Computed values

Ti3AlC (Pm-3m) by PBEsol -> formation energy per atom -0.65 eV per atom
PdFeN2 (I-42d, tetragonal) by PBEsol -> formation energy per atom 0.19 eV per atom
Ti17O47 (P2/m, monoclinic) by PBEsol -> formation energy per atom -1.97 eV per atom
CdGeO3 (R-3c, rhombohedral) by r2SCAN+D3(BJ) (remark: doubtful: it includes the strain energy of another functional's geometry) -> formation energy per atom -1.63 eV per atom
Hg3Cd3Se2Te4 (Cm, monoclinic) by optPBE-vdW (remark: doubtful: it includes the strain energy of another functional's geometry) -> formation energy per atom -0.27 eV per atom
ScSrBaSbO6 (R3, rhombohedral) by r²SCAN -> formation energy per atom -3.00 eV per atom
Ba3Ca3CdAu4 (Cm) by LDA -> formation energy per atom -0.60 eV per atom
SnGeSb (P-3m1, trigonal) by vdW-DF2 -> formation energy per atom 0.09 eV per atom